First-principles data

CdZn3Se4 in P-43m
functional: a thermal average over PBEsol's bands (fitted to HSE06's, with spin-orbit coupling)
conductivity effective mass of holes from the HSE06 band structure: 0.749 m_0

zinc-blende GaP in F-43m, carriers: holes
functional: a thermal average over PBEsol's bands (fitted to HSE06's, with spin-orbit coupling)
conductivity effective mass of holes from the HSE06 band structure: 0.490 m_0

Cd2SnSe4 in No. 82
functional: a thermal average over PBEsol's bands (fitted to HSE06's, with spin-orbit coupling)
conductivity effective mass of holes from the HSE06 band structure: 0.713 m_0

cotunnite-type BaBrCl
functional: a thermal average over PBEsol's bands (fitted to HSE06's, with spin-orbit coupling)
conductivity effective mass of holes from the HSE06 band structure: 3.494 m_0

Mg2SnSiN4 in I-42m
functional: a thermal average over PBEsol's bands (fitted to HSE06's)
conductivity effective mass of holes from the HSE06 band structure: 1.464 m_0

zinc-blende BePo in No. 216
functional: a thermal average over PBEsol's bands (fitted to HSE06's, with spin-orbit coupling)
conductivity effective mass of holes from the HSE06 band structure: 0.293 m_0

spinel ZnSc2S4
functional: a thermal average over PBEsol's bands (fitted to HSE06's, with spin-orbit coupling)
conductivity effective mass of holes from the HSE06 band structure: 0.861 m_0

Sr3CaS4 in Cmmm
functional: a thermal average over PBEsol's bands (fitted to HSE06's, with spin-orbit coupling)
conductivity effective mass of holes from the HSE06 band structure: 0.941 m_0